DFT results

DFT (r2SCAN) run on W5Si3 (space group I4/mcm, No. 140), vacancy on the Si sublattice (remark: this method missed its lab check on diffusion in compounds) finished: defect formation energy (effective), E_f^eff, for the on-stoichiometry crystal at 300 °C = 0.74 eV
RPBE//rev-vdW-DF2 run on reaction Ir(acac)3(g) + 9/8 AlH3(N(CH3)3)(g) → Ir(s) + 9/8 AlH2(acac)(g) + 15/4 CH3CHO(g) + 33/16 C2H4(g) + 9/8 HCN(g), acac: acetylacetonate (remark: this method missed its lab check, putting depositions too far uphill) finished: ΔE_elec of reaction = 0.56 eV, reaction Gibbs energy at 200 °C with all gaseous species at partial pressures of 1 bar = -4.98 eV, reaction Gibbs energy at 300 °C with all gaseous species at partial pressures of 1 bar = -6.02 eV, reaction Gibbs energy at 400 °C with all gaseous species at partial pressures of 1 bar = -7.06 eV
rev-vdW-DF2//r2SCAN+rVV10 run on amorphous HfO2 with 6.7 OH per nm², after replacing 5.0 OH per nm² by F, reaction OH(surface) + HF(g) → F(surface) + H2O(g), 1.20 nm² cell (remark: not checked against measurements; a rebuilt layer, which a real surface needn't reach; one patch of a glass that a learned potential made) finished: average ΔE of reaction over the coverage range from zero to the present coverage = -0.43 eV, average ΔE of reaction over the coverage range from 3.3 per nm² to the present coverage = -0.27 eV
LAK + Boltzmann transport with a constant mean free path run on TaRuB (space group Pmma), r2SCAN structure, axes b < c < a (remark: the same calculation in r2SCAN missed its lab check; a component's sign depends on the scattering that is assumed; so anisotropic that a polycrystal's value can lie far from the mean) finished: ordinary low-field Hall coefficient RH for B ∥ a at 295 K (negative for electrons) = -1.57 ×10⁻¹⁰ m³/C, 295 K ordinary Hall coeff. (low field, B along b, − for electrons, + for holes) = -5.46 ×10⁻¹⁰ m³/C, normal Hall coefficient at 295 K in a weak magnetic field parallel to c (negative for n-type conduction) = -2.93 ×10⁻¹⁰ m³/C, ordinary ⟨RH⟩ (295 K, B → 0, orientation average) = -3.32 ×10⁻¹⁰ m³/C
rev-vdW-DF2 run on (211) VAl3 surface (space group I4/mmm, No. 139), outer planes as cut: Al/Al/Al/V at depths of 0.0/0.4/0.8/1.2 Å, axes: 3.8 × 3.8 × 8.3 Å (remark: not checked against measurements) finished: surface energy σ (at mid-range chemical potentials) = 1.79 J/m2, surface energy σ (Al-poor limit) = 1.91 J/m2, surface energy σ (Al-rich limit) = 1.68 J/m2
r2SCAN+rVV10//rev-vdW-DF2 run on MoI3 adsorbed on Mo/Si-terminated tetragonal MoSi2(110) (remark: the same calculation in rev-vdW-DF2 missed its lab check) finished: chemisorption or physisorption energy (negative if bound) = -5.57 eV, formation energy w.r.t. Mo(s) + HI(g) + H2(g) = -5.15 eV
B3LYP-D4/C-PCM run on first transition state in the aqueous cleavage of the Si-Si bond of SiH2(OH)-SiH2SiH3 (a cluster model of silicon) by OH⁻, 3 further explicit waters, etchant at 1 mol/L, associative path; at this point: Si-O forms finished: interatomic distance r(Si-Si) for the bond to the departing group = 2.340 Å, magnitude of the imaginary vibrational frequency = 84 cm⁻¹, forming Si–O bond distance = 2.582 Å, angle of the bond being formed to the leaving-group bond = 78 °
DFT-LDA run on an antiparallel bilayer of boron phosphide on WS2 in AbA Ba stacking, sites lettered from the bottom, anions in capitals, strained to a common lattice (remark: not checked against measurements) finished: calculated energy gap = 0.82 eV
ωB97M-V/SMD//B3LYP-D4 with no outer waters run on C8H5O4⁻(aq), singlet, protonated at carboxyl O; ligand, in any protonation state: phthalate finished: HOMO energy = -9.059 eV, LUMO energy (may be a diffuse state) = 0.568 eV, Gibbs energy of solvation in a continuum solvent = -297.0 kJ mol⁻¹, dipole moment about the center of mass = 11.40 D
LAK on r2SCAN geometries run on amorphous form of InGaZnO4, O atom (bonded to 3 Ga at 1.85 to 1.90 Å), defect-free, melt-quenched sample 2 (remark: such values missed their lab check; a learned potential made the glass) finished: C_Q(¹⁷O) = 3.70 MHz
PBE0-D3(BJ) run on gas-phase reaction SbH2(OH) → SbH2 + OH finished: Sb-O bond length to the leaving ligand in the reactant = 1.970 Å, total Wiberg-Mayer bond index to the leaving ligand = 0.78, k_rel (relaxed force constant) of the bond undergoing dissociation = 312 N/m, Q_Bader(L), L = leaving ligand, reactant geometry = -0.62 e, vertical bond dissociation energy, electronic energy only = 323 kJ mol⁻¹
r2SCAN ΔSCF on r2SCAN+rVV10 geometries run on clean NiAl(110) surface, surface Ni atom (bonded to 6 Al and 4 Ni, and to W of the adsorbate; 0.2 Å below the adsorbate-free surface's top heavy atom) beside intact adsorbed WCl5, coverage = 1.08/nm2 (remark: its lab check passed, but had no case like this; may include a change of magnetic state) finished: binding energy of the Ni 2p3/2 photoemission line (zero at the Fermi level, calibrated using one measured line) = 853.16 eV, EB(Ni 2p3/2) − EB(substrate Ni 2p3/2) = 0.29 eV, final-state contribution to the Ni 2p3/2 core-level shift relative to the substrate peak = -0.14 eV
r2SCAN+rVV10 run on a free-standing (001) film of 10 cation layers cut from rutile (P42/mnm) TiO2, 2×2 cell, with 4 HCl taken up on each face per 84 Å² cell (remark: the same calculation in HSE06 missed its lab check; sensitive to the arrangement of H; the k-mesh can miss a band edge) finished: ionisation energy I from bulk Ev (mean of top and bottom faces) = 8.01 eV
HSE06 on r2SCAN geometries run on In-Ga-Zn oxide (amorphous, 1:3:2 metal atomic ratio), O atom (bonded to 2 Ga and 1 Zn; 2.70 Å from the defect) at an O vacancy holding one H (charge -1; as H on metal; the missing O was bonded to 3 Ga; nearest metals Ga at 1.6 Å, Ga at 1.8 Å, Ga at 2.1 Å, Ga at 3.4 Å and Ga at 3.6 Å) (remark: such values missed their lab check; a learned potential made the glass; metals trap two of the electrons, and in HSE06 such forms are almost never as stable as charge +1) finished: C_Q(¹⁷O) = 5.19 MHz
DD-RSH-CAM run on tetragonal SnO, Ti on the Sn site (remark: a further charge may be stable; this method missed its lab check) finished: max. stable charge state q = 1 e, lowest stable charge state = 0.00 e
r2SCAN + T-matrix and Boltzmann transport run on c-BN, Na on the B site, q = -2, n_def = 1 × 10²⁰ cm⁻³, no scattering by free carriers (remark: this method missed its lab check on dopants that give free carriers; the defect's scattering is probably a little low) finished: loss of lattice thermal conductivity (LTC) at 300 K = 58 %, added lattice thermal resistivity Δ(1/κL) at 300 K = 1.7 m K/kW
hybrid DFT (HSE06) run on beta-Si3N4, Hf on the Si site finished: luminescence band width at 300 K for capture of a hole by the defect with charge -1 = 0.74 eV
r2SCAN + a Boltzmann size-effect model run on MoP (space group P-6m2, No. 187), monocrystalline with (0001) top facet, current flow along [11-20], zero surface specularity (remark: not checked against measurements; its bulk resistivity comes from a calculation that missed its lab check) finished: 295 K resistivity of a square nanowire, 5 nm × 5 nm cross-section = 35.8 μΩ cm, 295 K resistivity of a square nanowire, 10 nm × 10 nm cross-section = 24.1 μΩ cm, 295 K resistivity of a square nanowire, 20 nm × 20 nm cross-section = 18.0 μΩ cm
RPBE run on a 2-atom Mo cluster on Ta(110), lowest form found, unreacted with the surface (remark: the same calculation in r2SCAN+rVV10 missed its lab check) finished: energy per atom to break the cluster up completely into isolated adatoms on the surface = 0.22 eV, E_(N−1) + E1 − EN (adsorbed clusters and isolated adatom) = 0.44 eV, energy per atom relative to the bulk metal = 0.73 eV, mean adsorption energy per atom relative to free atoms (positive = exothermic) = 4.92 eV
HSE06 ΔSCF on r2SCAN+rVV10 geometries run on clean α-Al2O3(0001), surface O atom (bonded to Al, and to Si of the adsorbate; 2.1 Å above the adsorbate-free surface's top heavy atom) beside reacted SiI4 (split into I3Si (on Al and O) and I (on Al)), coverage = 0.73/nm2 (remark: its lab check passed, but had no case like this; other products may be lower) finished: O 1s XPS peak position on a binding-energy scale zeroed at the adsorbate-free surface's vacuum level and calibrated with one measured line = 536.35 eV, EB(O 1s) − EB(substrate O 1s) = 1.11 eV
PBEsol ΔSCF on r2SCAN+rVV10 geometries run on bare C54-TiSi2(001), N atom (bonded to 2 C and Si, and to Ti of the surface) of intact adsorbed SiMe3(NMe2), coverage 0.64 per nm² (remark: not checked against measurements; the thin slab distorts; the surface is metastable, as it has a lower form; a bond of the surface opens) finished: N 1s core-electron binding energy shift (ΔCEBE) from N with 2 C and one Si as bonded neighbours in an isolated DMATMS molecule, adsorbate-free work function added = -0.09 eV
ωB97X-D3(BJ) run on gaseous C6F12O⁻, doublet, anion of: perfluoro(2-methyl-3-pentanone) finished: shortest C–F bond length = 1.337 Å, maximum C–F bond length = 1.409 Å, smallest carbon-carbon bond distance = 1.477 Å, length of the longest carbon–carbon bond = 1.564 Å, bond length r(C-O) = 1.286 Å
ωB97M-V//r2SCAN+rVV10 run on 4H-SiC (0001) surface with all dangling bonds capped by H, reaction Al(CH3)3(g) + H* → Al(CH3)2* + CH4(g) (exchange with a surface group; the two bonds swap partners) at a surface Si atom, 0.98 nm² surface cell (remark: not checked against measurements) finished: adsorption energy prior to reaction, negative for binding = -0.46 eV, net reaction energy including product desorption, from separated reactants to separated products = -0.29 eV, reaction energy ΔE, separated reactants → adsorbed products (before desorption) = -0.46 eV, energy needed to release the adsorbed product into the gas phase = 0.17 eV
r2SCAN+rVV10 run on pseudomorphic 2 ML Nb/Mo(110) (remark: the added element's arrangement is assumed) finished: E_vac − EF = 4.85 eV
r2SCAN+rVV10 run on substrate-free film of 8 cation planes cut parallel to (100) from a halite-type MgO crystal (Fm-3m), (2×2) surface cell, 2 × (O → NH) substitution per face per 35 Å² (remark: not checked against measurements) finished: interlayer relaxation between cation layers 1 and 2 relative to the bulk (numbered from the surface, averaged over both faces) = -0.9 %, interlayer relaxation between cation layers 2 and 3 relative to the bulk (numbered from the surface, averaged over both faces) = 0.3 %, interlayer relaxation between cation layers 3 and 4 relative to the bulk (numbered from the surface, averaged over both faces) = -0.1 %, interlayer relaxation between cation layers 4 and 5 relative to the bulk (numbered from the surface, averaged over both faces) = 0.0 %
hybrid DFT (HSE06) run on N dangling bond (backed by two Si) near the interface of SiO2 on Si3N4 (model 2), 5.1 Å into the a-Si3N4 from interface 1 (remark: one site in one model) finished: net magnetic moment (spin only) in charge state 0 = 1 μ_B, nearest-neighbour distance of the N atom (N–Si), q = 0 = 1.682 Å, IAO partial charge on N (charge state 0) = -0.84 e, Hirshfeld spin population of the most spin-polarized atom, N, charge state 0 = 0.66 μ_B
LC-ωPBE-D3(BJ)/SMD//B3LYP-D4 run on the aqueous cleavage of the Si-N bond of Si(NH2)F2-NH2 (a cluster model of silicon nitride) by H3PO4, 3 further explicit waters, etchant at 1 mol/L, associative path (remark: this method missed its lab check; in ωB97M-V/SMD it lies below a neighboring minimum, so is no barrier from that side) finished: ΔG of TS2 vs. separated reactants (H transfer, 25 °C) = 20.6 kJ mol⁻¹, Gibbs energy at 25 °C of transition state 5 (2 hydrogen transfers) with respect to the infinitely separated reactants = -88.1 kJ mol⁻¹
PBE0-D3(BJ) on r2SCAN+rVV10 geometries run on borophosphosilicate glass (BPSG) with 3 B and 2 P atoms per 14 Si atoms (Si28B6P4O75 cell), reaction Si-O + H2 → Si-H + H-O of one molecule with one Si-O bond, at a typical Si–O–Si linkage of 137°, breaking bond 1.61 Å, target Si bonded to 4 O, leaving O to 2 Si (remark: not checked against measurements; the glass is a bond-switching model) finished: insertion energy of the intact molecule from the gas phase to a site beside the bond in the empty glass = 0.00 eV
r2SCAN+rVV10 run on Cu_3 on low-temperature (α) cristobalite SiO2(101), 4.9 Cl·nm⁻², most stable flat-lying geometry (remark: the flat form may be barely stable, or a saddle) finished: closest Cu···Cu contact within the cluster = 2.27 Å, shortest interatomic distance to Cl in the surface = 2.42 Å, Bader charge transfer from the cluster to the support (positive when the cluster loses electrons) = 0.05 e, sum of the Hirshfeld spin moments of the cluster atoms = 0.9 μ_B, adhesion energy of the cluster to the support, without cluster relaxation energy (positive = attractive) = 1.01 eV
r2SCAN+rVV10 run on free-standing GaSe monolayer with Cd at the Ga site finished: stable defect charge q (EF = midgap) = -1 e
r2SCAN with HSE06 band edges run on Si, Sn on a lattice site, under the most favourable growth conditions for the dopant, Δμ_Sn = 0 eV and Δμ_Si = 0 eV relative to the elemental phases (remark: not checked against measurements) finished: formation energy at the VBM for charge state 0 = 0.66 eV, defect formation energy E^f for a mid-gap Fermi level = 0.66 eV
r2SCAN+rVV10 run on pseudomorphic Pd on Rh(111), 2 monolayers (remark: the slab's magnetism may be an artefact) finished: work function (WF) = 5.35 eV, shortest distance between the first layer and substrate Rh atoms = 2.73 Å, net atomic charge from Bader analysis, per first-layer atom = 0.00 e, absolute Hirshfeld spin moment per atom of the top layer = 0.03 μ_B, εd − EF (top layer) = -2.01 eV